First-principles data

When a V_O–H complex near the a-Al2O3/β-Ga2O3(-201) interface (site 3.3 Å deep in the β-Ga2O3 layer from interface 1) is calculated with TASK (remark: one site in one model; the passivant doesn't stay bonded at the defect; the same calculation in HSE06 missed its lab check), the transition level above valence band of β-Ga2O3 (+3/+1) is 1.26 eV.